Calculated properties

| Formula | Space group | System | Theory | Remark | Energy relative to the Pm ordering with 22% unlike pairs [meV atom⁻¹] |
|---|---|---|---|---|---|
| Ge4S2SeTe | No. 6 | Pm order with 67% unlike pairs | r2SCAN | doubtful: it includes the strain energy of another functional's geometry | -0.499 |
| Ge4SSe2Te | No. 6 | Pm order with 67% unlike pairs | PBE+D2 | doubtful: it includes the strain energy of another functional's geometry | -0.585 |